Calculated properties

| Compound | Symmetry | Functional | Remark | Result |
|---|---|---|---|---|
| ScAsO3 | R3m | HSE06 hybrid DFT | doubtful | harmonic mean of the directional hole effective masses 2.620 m0 |
| Sc$_{4}$BiAs$_{2}$Te | Cmmm, orthorhombic | r²SCAN+SOC | - | ΔE$_{f}$ -1.28 eV/atom |
| ordered Ga$_{0.75}$Al$_{0.25}$P | P3m1, trigonal | PET-OMAD-S (machine-learned potential) | - | V/N 20.2 A^3/atom |
| ordered Hf$_{0.5}$Zr$_{0.5}$O$_{2}$ | I4$_{1}$/a, tetragonal | r2SCAN meta-GGA | - | ΔE$_{f}$ -3.83 eV/atom |